Simulation summary

Q: What does B2GP-PLYP-D3(BJ)//ωB97X-D3(BJ) give for the IrO2⁺ + Br + 2e⁻ channel in electron ionization of gaseous IrO2Br (remark: not checked against measurements)?
A: The reaction threshold energy from thermochemistry at 0 K is 13.35 eV.

Q: What does HSE06 ΔSCF on r2SCAN geometries give for an O atom (of a hydroxyl; neighbours Ga at 1.97 Å (which has 5 O), Ga at 1.99 Å (6 O); H at 0.970 Å; 0.97 Å from the defect) at interstitial H (charge +1; as a hydroxyl; nearest metals Ga at 2.5 Å, Ga at 2.5 Å, Ga at 2.7 Å, Ga at 3.3 Å and Ga at 3.5 Å) in a-In-Ga-O (cation ratio In:Ga = 1:2) (remark: a learned potential made the glass; without the cell's charged background, about 0.2 eV higher per unit of positive charge)?
A: The XPS chemical shift ΔE_b of the O 1s level relative to its mean in the defect-free film is 1.61 eV.

Task: estimate the rev-vdW-DF2 result for P(CH3)3 adsorbed on Al-terminated θ-CuAl2(001) precovered with 10.9 Al per nm² (lateral cell area: 1.46 nm²) (remark: this method missed its lab check on clean surfaces).
Answer: E_ads (negative if bound) -1.22 eV and ΔΔE_ads vs. clean surface (positive = weaker binding) -0.03 eV

Task: estimate the scalar-relativistic PBE0 result for the Ge–Y pair (neutral atoms, isolated) (lowest electronic state found, relative to the separated-atom limit) (remark: not checked against measurements).
Answer: E_int at R = 2.2 Å -1.228 eV

Task: estimate the HSE06 result for polar orthorhombic (Pca21) HfO2 with Fe on 12.5% of the cation sites and compensating vacancies on 3.12% of the O sites (stress-free, one quasi-random Hf28Fe4O62 cell, single domain, axis 1 the long one and 3 along the polarization as counted from fluorite) (remark: not checked against measurements).
Answer: d33 -2.1 pm/V, d31 -5.0 pm/V, d32 -1.5 pm/V, d15 -4.1 pm/V, d24 4.1 pm/V and piezoelectric strain coefficient d33,f of a laterally clamped film, along c -3.60 pm/V

Task: estimate the CCSD(T)//ωB97X-D3(BJ) result for the gas-phase EI fragmentation pathway SbF3 + e⁻ → SbF2 + F⁺ + 2e⁻ (remark: not checked against measurements).
Answer: reaction threshold energy from thermochemistry at 0 K 22.38 eV

Q: What does r2SCAN-D4//ωB97X-D3(BJ) give for the gas-phase dissociative ionization e⁻ + TiPhCl3 → TiCl3 + Ph⁺ + 2 e⁻ (remark: not checked against measurements)?
A: The reaction threshold energy from thermochemistry at 0 K is 10.95 eV.

Q: What does r2SCAN ΔSCF on r2SCAN+rVV10 geometries give for a C atom (in C5H13O2Si; bonded to 2 H, C and Si) of the adsorbed product of the step O-H* + Si(nPr)(OMe)3 → O-Si(nPr)(OMe)2* + MeOH on hydroxylated monoclinic HfO2(-111), with 2.3 terminal OH and 2.3 bridging OH per nm² (coverage 0.76 per nm²) (remark: not checked against measurements; the product may have lower forms)?
A: The core-level C 1s binding-energy shift (relative to C bonded to 2 H, C and Si in gaseous Si(nPr)(OMe)3) is -0.99 eV, the initial-state part of the C 1s shift (relative to C bonded to 2 H, C and Si in gaseous Si(nPr)(OMe)3) is 0.03 eV and the final-state (screening) part of the C 1s shift (relative to C bonded to 2 H, C and Si in gaseous Si(nPr)(OMe)3) is -1.02 eV.

Q: What does B2GP-PLYP-D3(BJ)//ωB97X-D3(BJ) give for gaseous V(NMe2)2⁺ (triplet, cation of: bis(dimethylamido)vanadium) (remark: the singlet is spin-contaminated, so the true gap is probably about twice this; spin-contaminated)?
A: The electronic energy of the singlet state with respect to the triplet state is 0.49 eV.

Q: What does RPBE give for the Σ61 (11 1 0)[001] symmetric tilt grain boundary in bcc Mo (remark: not checked against measurements; may depend on the cell's size)?
A: The W_sep is 4.84 J m-2.

Task: estimate the r2SCAN result for an O atom (bonded to 2 In and 2 Ga; 3.30 Å from the defect) at an O vacancy (charge 0; the missing O was bonded to 1 In and 2 Ga; nearest metals Ga at 1.4 Å, Ga at 1.6 Å, In at 2.6 Å, In at 3.8 Å and In at 3.9 Å) in a-In-Ga-O (cation ratio In:Ga = 1:1) (remark: not checked against measurements; a learned potential made the glass; with the core hole its sign may differ).
Answer: O 1s binding energy shift without final-state effects, relative to the O average in the defect-free film 0.70 eV and change in the atom's initial-state O 1s binding energy on introducing the defect -0.29 eV

Q: What does r2SCAN give for the P63mc phase of ZnO incorporating 2.6×10²¹ Sc atoms per cm³ in place of 6.25% of its Zn atoms (neutral dopants in a periodic supercell, undoped r2SCAN lattice parameters, without SOC) (remark: the same calculation in HSE06 missed its lab check)?
A: The Fermi level with the valence band maximum set to zero is 2.977 eV, the blue shift of the absorption edge is 1.974 eV, the electron optical mass is 0.590 m₀ and the unscreened plasma frequency is 2.49 eV.

Task: estimate the ωB97X-D3(BJ) result for gaseous GaMe2(hfac)⁻ (doublet, anion of: (hexafluoroacetylacetonato)dimethylgallium).
Answer: Hirshfeld charge q(Ga) 0.53 e, charge per CH3 ligand (Hirshfeld) -0.25 e, Hirshfeld charge on the hexafluoroacetylacetonato ligand -1.03 e, spin population (Hirshfeld) of the gallium atom 0.01, sum of Hirshfeld atomic spin populations within each CH3 ligand 0 and Hirshfeld spin population on the hexafluoroacetylacetonato ligand 0.98

Q: What does r2SCAN give for a Zn atom (bonded to 5 O; 3.05 Å from the defect) at interstitial H (charge -1; as H on metal; nearest metals Zn at 1.7 Å, In at 2.0 Å, Ga at 2.4 Å, Zn at 3.0 Å and Ga at 3.1 Å) in melt-quenched amorphous InGaZnO4 (quench rate 3 K/ps) (remark: such values missed their lab check; a learned potential made the glass; usually not the lowest form at this charge)?
A: The C_Q(⁶⁷Zn) is 12.3 MHz and the EFG asymmetry parameter η is 0.80.

Task: estimate the r2SCAN result for an In atom (neighbours O at 2.07, 2.14, 2.23, 2.25 and 2.30 Å; H at 1.77 Å; nearest metal In at 3.00 Å; 1.77 Å from the defect) at interstitial H (charge -1; as H on metal; nearest metals In at 1.8 Å, In at 2.2 Å, In at 2.5 Å, In at 3.0 Å and In at 3.1 Å) in amorphous In-Ga oxide (In:Ga = 3:1) (remark: not checked against measurements; a learned potential made the glass; usually not the lowest form at this charge; without the cell's charged background, about 0.2 eV higher per unit of positive charge; with the core hole its sign may differ).
Answer: In 1s binding energy shift without final-state effects, relative to the In average in the defect-free film -0.35 eV and change in the atom's initial-state In 1s binding energy on introducing the defect -0.40 eV

Q: What does HSE06 on r2SCAN geometries give for a Zn atom (bonded to 4 O; to 5 O without the defect; 2.27 Å from the defect) at an O vacancy (charge 0; the missing O was bonded to 3 In and 1 Zn; nearest metals In at 1.9 Å, In at 2.2 Å, Zn at 2.3 Å, In at 2.3 Å and Zn at 3.2 Å) in amorphous indium gallium zinc oxide with an atomic ratio of In:Ga:Zn = 4:2:3 (remark: such values missed their lab check; a learned potential made the glass; it may ionize in a larger cell)?
A: The C_Q(⁶⁷Zn) is -25.6 MHz.